DFT results

[B2GP-PLYP-D3(BJ)//ωB97X-D3(BJ)] gas-phase dissociative electron attachment e⁻ + SnCl2(NHMe2) → SnCl2⁻ + HNMe2 (remark: not checked against measurements): thermochemical onset at 0 K = -0.36 eV
[PBE0-D3(BJ)//ωB97X-D3(BJ)] the gas-phase dissociative electron attachment e⁻ + SiMe2(NEt2) → SiMe2 + NEt2⁻ (remark: not checked against measurements): thermochemical onset at 0 K = 2.35 eV
[CCSD(T)//ωB97X-D3(BJ)] gas-phase ion-pair formation e⁻ + BMe2(iPr) → BMe2⁺ + iPr⁻ + e⁻ (remark: not checked against measurements): thermochemical onset at 0 K = 10.41 eV